crystal & symmetry & system & theory & computed gap at face [eV] \\
\hline
Ba$_4$Cu$_2$O$_7$ (100) & P2$_1$/c & terminated by Ba$_2$O$_2$ over Cu$_2$O$_3$ & DFT-r2SCAN & 1.05 \\
Sr3BiP & Pnma & (010) surface, ending in half a plane of SrBi over Sr & r2SCAN+rVV10 & 0.40 \\